Simulation summary

Crystal & Symmetry & Functional & Total magnetic moment per atom [μ_B/atom] \\
\hline
Cu2(OH)3Cl & C2/m & r2SCAN & 0.00 \\